[binary-encounter-Bethe (BEB) theory on Hartree-Fock orbitals with an ωB97M-V threshold] gaseous SnCl2(CO), name: carbonyldichlorotin (remark: not checked against measurements): electron-impact ionization rate coefficient (Maxwellian electrons, kT = 2 eV) = 3.1e-16 m³/s, electron-impact ionization rate coefficient (Maxwellian electrons, kT = 3 eV) = 2.7e-15 m³/s, electron-impact ionization rate coefficient (Maxwellian electrons, kT = 5 eV) = 1.8e-14 m³/s, electron-impact ionization rate coefficient (Maxwellian electrons, kT = 10 eV) = 9.2e-14 m³/s
[binary-encounter-Bethe (BEB) theory on Hartree-Fock orbitals with an ωB97M-V threshold] gaseous Mo(EtCp)2H, name: bis(ethylcyclopentadienyl)hydridomolybdenum (remark: not checked against measurements; Hartree-Fock's electronic state may differ from DFT's): electron-impact ionization rate coefficient (Maxwellian electrons, kT = 2 eV) = 2.1e-15 m³/s, electron-impact ionization rate coefficient (Maxwellian electrons, kT = 3 eV) = 1.2e-14 m³/s, electron-impact ionization rate coefficient (Maxwellian electrons, kT = 5 eV) = 6.1e-14 m³/s, electron-impact ionization rate coefficient (Maxwellian electrons, kT = 10 eV) = 2.8e-13 m³/s
[binary-encounter-Bethe (BEB) theory on Hartree-Fock orbitals with an ωB97M-V threshold] gaseous TeO2Br, name: bromodioxotellurium (remark: not checked against measurements; its ionization threshold is unsure): electron-impact ionization rate coefficient (Maxwellian electrons, kT = 2 eV) = 1.6e-16 m³/s, electron-impact ionization rate coefficient (Maxwellian electrons, kT = 3 eV) = 1.6e-15 m³/s, electron-impact ionization rate coefficient (Maxwellian electrons, kT = 5 eV) = 1.1e-14 m³/s, electron-impact ionization rate coefficient (Maxwellian electrons, kT = 10 eV) = 6.3e-14 m³/s
[binary-encounter-Bethe (BEB) theory on Hartree-Fock orbitals with an ωB97M-V threshold] gaseous RhCl(PF3), name: chloro(trifluorophosphine)rhodium (remark: not checked against measurements; Hartree-Fock's electronic state may differ from DFT's; a ground state's spin is unsure): electron-impact ionization rate coefficient (Maxwellian electrons, kT = 2 eV) = 2.9e-16 m³/s, electron-impact ionization rate coefficient (Maxwellian electrons, kT = 3 eV) = 2.4e-15 m³/s, electron-impact ionization rate coefficient (Maxwellian electrons, kT = 5 eV) = 1.5e-14 m³/s, electron-impact ionization rate coefficient (Maxwellian electrons, kT = 10 eV) = 8.1e-14 m³/s
[binary-encounter-Bethe (BEB) theory on Hartree-Fock orbitals with an ωB97M-V threshold] gaseous V(SiH3)Cl3, name: trichloro(silyl)vanadium (remark: not checked against measurements; Hartree-Fock's electronic state may differ from DFT's): electron-impact ionization rate coefficient (Maxwellian electrons, kT = 2 eV) = 2.8e-16 m³/s, electron-impact ionization rate coefficient (Maxwellian electrons, kT = 3 eV) = 2.6e-15 m³/s, electron-impact ionization rate coefficient (Maxwellian electrons, kT = 5 eV) = 1.9e-14 m³/s, electron-impact ionization rate coefficient (Maxwellian electrons, kT = 10 eV) = 1.1e-13 m³/s
[binary-encounter-Bethe (BEB) theory on Hartree-Fock orbitals with an ωB97M-V threshold] gaseous WO2H, name: hydridodioxotungsten (remark: not checked against measurements; Hartree-Fock's electronic state may differ from DFT's): electron-impact ionization rate coefficient (Maxwellian electrons, kT = 2 eV) = 1e-16 m³/s, electron-impact ionization rate coefficient (Maxwellian electrons, kT = 3 eV) = 9.6e-16 m³/s, electron-impact ionization rate coefficient (Maxwellian electrons, kT = 5 eV) = 7.2e-15 m³/s, electron-impact ionization rate coefficient (Maxwellian electrons, kT = 10 eV) = 4.2e-14 m³/s
[binary-encounter-Bethe (BEB) theory on Hartree-Fock orbitals with an ωB97M-V threshold] gaseous LuBr2, name: lutetium dibromide (remark: not checked against measurements; Hartree-Fock's electronic state may differ from DFT's): electron-impact ionization rate coefficient (Maxwellian electrons, kT = 2 eV) = 8.1e-16 m³/s, electron-impact ionization rate coefficient (Maxwellian electrons, kT = 3 eV) = 4.8e-15 m³/s, electron-impact ionization rate coefficient (Maxwellian electrons, kT = 5 eV) = 2.5e-14 m³/s, electron-impact ionization rate coefficient (Maxwellian electrons, kT = 10 eV) = 1.1e-13 m³/s
[binary-encounter-Bethe (BEB) theory on Hartree-Fock orbitals with an ωB97M-V threshold] gaseous AsH2(OH), name: hydroxyarsine (remark: not checked against measurements): electron-impact ionization rate coefficient (Maxwellian electrons, kT = 2 eV) = 1.5e-16 m³/s, electron-impact ionization rate coefficient (Maxwellian electrons, kT = 3 eV) = 1.3e-15 m³/s, electron-impact ionization rate coefficient (Maxwellian electrons, kT = 5 eV) = 8.3e-15 m³/s, electron-impact ionization rate coefficient (Maxwellian electrons, kT = 10 eV) = 4.3e-14 m³/s
[binary-encounter-Bethe (BEB) theory on Hartree-Fock orbitals with an ωB97M-V threshold] gaseous InHCl, name: chlorohydridoindium (remark: not checked against measurements): electron-impact ionization rate coefficient (Maxwellian electrons, kT = 2 eV) = 3.4e-16 m³/s, electron-impact ionization rate coefficient (Maxwellian electrons, kT = 3 eV) = 2.4e-15 m³/s, electron-impact ionization rate coefficient (Maxwellian electrons, kT = 5 eV) = 1.4e-14 m³/s, electron-impact ionization rate coefficient (Maxwellian electrons, kT = 10 eV) = 6.2e-14 m³/s
[binary-encounter-Bethe (BEB) theory on Hartree-Fock orbitals with an ωB97M-V threshold] gaseous InH(NH3), name: amminehydridoindium (remark: not checked against measurements): electron-impact ionization rate coefficient (Maxwellian electrons, kT = 2 eV) = 1.3e-15 m³/s, electron-impact ionization rate coefficient (Maxwellian electrons, kT = 3 eV) = 5.8e-15 m³/s, electron-impact ionization rate coefficient (Maxwellian electrons, kT = 5 eV) = 2.3e-14 m³/s, electron-impact ionization rate coefficient (Maxwellian electrons, kT = 10 eV) = 8.1e-14 m³/s
[binary-encounter-Bethe (BEB) theory on Hartree-Fock orbitals with an ωB97M-V threshold] gaseous SnMe2(NMe2), name: (dimethylamido)dimethyltin (remark: not checked against measurements): electron-impact ionization rate coefficient (Maxwellian electrons, kT = 2 eV) = 9.7e-16 m³/s, electron-impact ionization rate coefficient (Maxwellian electrons, kT = 3 eV) = 5.4e-15 m³/s, electron-impact ionization rate coefficient (Maxwellian electrons, kT = 5 eV) = 2.9e-14 m³/s, electron-impact ionization rate coefficient (Maxwellian electrons, kT = 10 eV) = 1.3e-13 m³/s
[binary-encounter-Bethe (BEB) theory on Hartree-Fock orbitals with an ωB97M-V threshold] gaseous Si(OEt)3, name: triethoxosilicon (remark: not checked against measurements): electron-impact ionization rate coefficient (Maxwellian electrons, kT = 2 eV) = 5.2e-16 m³/s, electron-impact ionization rate coefficient (Maxwellian electrons, kT = 3 eV) = 3.6e-15 m³/s, electron-impact ionization rate coefficient (Maxwellian electrons, kT = 5 eV) = 2.4e-14 m³/s, electron-impact ionization rate coefficient (Maxwellian electrons, kT = 10 eV) = 1.4e-13 m³/s
[binary-encounter-Bethe (BEB) theory on Hartree-Fock orbitals with an ωB97M-V threshold] gaseous Ru(OMe), name: methoxoruthenium (remark: not checked against measurements; Hartree-Fock's electronic state may differ from DFT's): electron-impact ionization rate coefficient (Maxwellian electrons, kT = 2 eV) = 5.9e-16 m³/s, electron-impact ionization rate coefficient (Maxwellian electrons, kT = 3 eV) = 3.6e-15 m³/s, electron-impact ionization rate coefficient (Maxwellian electrons, kT = 5 eV) = 1.9e-14 m³/s, electron-impact ionization rate coefficient (Maxwellian electrons, kT = 10 eV) = 8.5e-14 m³/s
[binary-encounter-Bethe (BEB) theory on Hartree-Fock orbitals with an ωB97M-V threshold] gaseous SbH(NHMe)2, name: hydridobis(methylamido)antimony (remark: not checked against measurements): electron-impact ionization rate coefficient (Maxwellian electrons, kT = 2 eV) = 9.3e-16 m³/s, electron-impact ionization rate coefficient (Maxwellian electrons, kT = 3 eV) = 5.5e-15 m³/s, electron-impact ionization rate coefficient (Maxwellian electrons, kT = 5 eV) = 2.8e-14 m³/s, electron-impact ionization rate coefficient (Maxwellian electrons, kT = 10 eV) = 1.2e-13 m³/s
[binary-encounter-Bethe (BEB) theory on Hartree-Fock orbitals with an ωB97M-V threshold] gaseous SeCl(NMe2), name: chloro(dimethylamido)selenium (remark: not checked against measurements): electron-impact ionization rate coefficient (Maxwellian electrons, kT = 2 eV) = 4.8e-16 m³/s, electron-impact ionization rate coefficient (Maxwellian electrons, kT = 3 eV) = 3.5e-15 m³/s, electron-impact ionization rate coefficient (Maxwellian electrons, kT = 5 eV) = 2.1e-14 m³/s, electron-impact ionization rate coefficient (Maxwellian electrons, kT = 10 eV) = 1e-13 m³/s
[binary-encounter-Bethe (BEB) theory on Hartree-Fock orbitals with an ωB97M-V threshold] gaseous Ni(CO)2(NH3), name: amminedicarbonylnickel (remark: not checked against measurements; its ionization threshold is unsure; Hartree-Fock's electronic state may differ from DFT's): electron-impact ionization rate coefficient (Maxwellian electrons, kT = 2 eV) = 4e-16 m³/s, electron-impact ionization rate coefficient (Maxwellian electrons, kT = 3 eV) = 2.2e-15 m³/s, electron-impact ionization rate coefficient (Maxwellian electrons, kT = 5 eV) = 1.2e-14 m³/s, electron-impact ionization rate coefficient (Maxwellian electrons, kT = 10 eV) = 6.4e-14 m³/s
[binary-encounter-Bethe (BEB) theory on Hartree-Fock orbitals with an ωB97M-V threshold] gaseous GeMe3(OSiMe3), name: trimethyl(trimethylsiloxy)germane (remark: not checked against measurements): electron-impact ionization rate coefficient (Maxwellian electrons, kT = 2 eV) = 3.9e-16 m³/s, electron-impact ionization rate coefficient (Maxwellian electrons, kT = 3 eV) = 3.7e-15 m³/s, electron-impact ionization rate coefficient (Maxwellian electrons, kT = 5 eV) = 2.8e-14 m³/s, electron-impact ionization rate coefficient (Maxwellian electrons, kT = 10 eV) = 1.6e-13 m³/s
[binary-encounter-Bethe (BEB) theory on Hartree-Fock orbitals with an ωB97M-V threshold] gaseous Fe(CO)3(NCMe), name: (acetonitrile)tricarbonyliron (remark: not checked against measurements; Hartree-Fock's electronic state may differ from DFT's): electron-impact ionization rate coefficient (Maxwellian electrons, kT = 2 eV) = 5.8e-16 m³/s, electron-impact ionization rate coefficient (Maxwellian electrons, kT = 3 eV) = 3.1e-15 m³/s, electron-impact ionization rate coefficient (Maxwellian electrons, kT = 5 eV) = 1.7e-14 m³/s, electron-impact ionization rate coefficient (Maxwellian electrons, kT = 10 eV) = 9.3e-14 m³/s
[binary-encounter-Bethe (BEB) theory on Hartree-Fock orbitals with an ωB97M-V threshold] gaseous MoCp2(OH)2, name: bis(cyclopentadienyl)dihydroxomolybdenum (remark: not checked against measurements; Hartree-Fock's electronic state may differ from DFT's): electron-impact ionization rate coefficient (Maxwellian electrons, kT = 2 eV) = 1.6e-15 m³/s, electron-impact ionization rate coefficient (Maxwellian electrons, kT = 3 eV) = 8.9e-15 m³/s, electron-impact ionization rate coefficient (Maxwellian electrons, kT = 5 eV) = 4.6e-14 m³/s, electron-impact ionization rate coefficient (Maxwellian electrons, kT = 10 eV) = 2.1e-13 m³/s
[binary-encounter-Bethe (BEB) theory on Hartree-Fock orbitals with an ωB97M-V threshold] gaseous CuCl(CO), name: carbonylchlorocopper (remark: not checked against measurements; Hartree-Fock's electronic state may differ from DFT's): electron-impact ionization rate coefficient (Maxwellian electrons, kT = 2 eV) = 2.4e-16 m³/s, electron-impact ionization rate coefficient (Maxwellian electrons, kT = 3 eV) = 1.9e-15 m³/s, electron-impact ionization rate coefficient (Maxwellian electrons, kT = 5 eV) = 1.1e-14 m³/s, electron-impact ionization rate coefficient (Maxwellian electrons, kT = 10 eV) = 5.7e-14 m³/s
[binary-encounter-Bethe (BEB) theory on Hartree-Fock orbitals with an ωB97M-V threshold] gaseous WClBr2, name: dibromochlorotungsten (remark: not checked against measurements; Hartree-Fock's electronic state may differ from DFT's): electron-impact ionization rate coefficient (Maxwellian electrons, kT = 2 eV) = 4.1e-16 m³/s, electron-impact ionization rate coefficient (Maxwellian electrons, kT = 3 eV) = 3.4e-15 m³/s, electron-impact ionization rate coefficient (Maxwellian electrons, kT = 5 eV) = 2.2e-14 m³/s, electron-impact ionization rate coefficient (Maxwellian electrons, kT = 10 eV) = 1.1e-13 m³/s
[binary-encounter-Bethe (BEB) theory on Hartree-Fock orbitals with an ωB97M-V threshold] gaseous GaHMe, name: hydrido(methyl)gallium (remark: not checked against measurements): electron-impact ionization rate coefficient (Maxwellian electrons, kT = 2 eV) = 5.2e-16 m³/s, electron-impact ionization rate coefficient (Maxwellian electrons, kT = 3 eV) = 2.8e-15 m³/s, electron-impact ionization rate coefficient (Maxwellian electrons, kT = 5 eV) = 1.3e-14 m³/s, electron-impact ionization rate coefficient (Maxwellian electrons, kT = 10 eV) = 5.7e-14 m³/s
[binary-encounter-Bethe (BEB) theory on Hartree-Fock orbitals with an ωB97M-V threshold] gaseous GaBr3(C2H4), name: tribromo(ethylene)gallium (remark: not checked against measurements): electron-impact ionization rate coefficient (Maxwellian electrons, kT = 2 eV) = 4.8e-16 m³/s, electron-impact ionization rate coefficient (Maxwellian electrons, kT = 3 eV) = 4.2e-15 m³/s, electron-impact ionization rate coefficient (Maxwellian electrons, kT = 5 eV) = 2.8e-14 m³/s, electron-impact ionization rate coefficient (Maxwellian electrons, kT = 10 eV) = 1.4e-13 m³/s
[binary-encounter-Bethe (BEB) theory on Hartree-Fock orbitals with an ωB97M-V threshold] gaseous MnH(CO)2, name: dicarbonylhydridomanganese (remark: not checked against measurements; Hartree-Fock's electronic state may differ from DFT's; a ground state's spin is unsure): electron-impact ionization rate coefficient (Maxwellian electrons, kT = 2 eV) = 4.6e-16 m³/s, electron-impact ionization rate coefficient (Maxwellian electrons, kT = 3 eV) = 2.5e-15 m³/s, electron-impact ionization rate coefficient (Maxwellian electrons, kT = 5 eV) = 1.2e-14 m³/s, electron-impact ionization rate coefficient (Maxwellian electrons, kT = 10 eV) = 5.8e-14 m³/s